{"formula": "trigonal SnTl₂Sb₂Te₆", "sg": "P3̄1m", "xc": "r2SCAN+rVV10", "electronic DOS g(E_F) [per eV per atom]": 0.35}